MnFePtNi₉ (P4mm, tetragonal) | MACE-MPA-0 (machine-learned potential) | G_H 96.47 GPa | VRH Young's modulus 249.7 GPa | highest Gamma-point phonon wavenumber of the calculated cell 257.8 cm^-1 | E_mix (ref. Fe₂PtNi₉ and Mn₂PtNi₉, both P4/mmm) -1.440 meV atom⁻¹